At the MACE-MPA-0 (machine-learned potential) level, tetragonal FeHf3Rh2 (P4/mmm, no. 123) shows an average volume per atom of 16.8 A^3/atom.

At the r2SCAN+rVV10 level, trigonal Pt2SSe5Ti (P3m1, no. 156) shows an average volume per atom of 21.5 A^3/atom.

At the GGA-PBEsol level, orthorhombic HfRh5 (Cmmm, no. 65) (under 4 GPa pressure) shows an average volume per atom of 14.1 A^3/atom.

According to GGA-PBEsol, MoTlOF2 (P4/mmm) (P4/mmm order) has an average volume per atom of 14.2 A^3/atom.